Crystal, Symmetry, Theory, r2SCAN E_g w/ SOC [eV], experiment
Cs2TlCl3, R-3c, r2SCAN + spin-orbit coupling, 3.40, -
BaMoO₃(SeO₃), #14, r2SCAN + spin-orbit coupling, 3.41, -
PbIn2S4, Pnma, r2SCAN + spin-orbit coupling, 1.61, -
RbAgHfSeS₂, #11, r2SCAN + spin-orbit coupling, 1.25, -
SrCaW₂O₈, #119, r2SCAN + spin-orbit coupling, 4.98, -
CaIn₂I₄, #12, r2SCAN + spin-orbit coupling, 2.51, -
NaBiIn₄S₈, #160, r2SCAN + spin-orbit coupling, 0.28, -
RhIrBr₆, #5, r2SCAN + spin-orbit coupling, 1.25, -
Y₃Sc₂Al₃O₁₂ garnet, -, r2SCAN + spin-orbit coupling, 4.96, "band gap 6.0 eV (garnet, 298 K)"
Ra₃Te₂Se, #164, r2SCAN + spin-orbit coupling, 1.98, -
Sr₃Se₂S, #71, r2SCAN + spin-orbit coupling, 2.58, -
Sr₂CeHfAs₄, #10, r2SCAN + spin-orbit coupling, 0.34, -
ordered WTe₀.₅Se₁.₅, #187, r2SCAN + spin-orbit coupling, 0.63, -
RbMgHF₂, #123, r2SCAN + spin-orbit coupling, 6.23, -
NaMg₃(HPO₄)₂(PO₄), #15, r2SCAN + spin-orbit coupling, 6.28, -
RbZr2(PO4)3, R-3c, r2SCAN + spin-orbit coupling, 5.13, -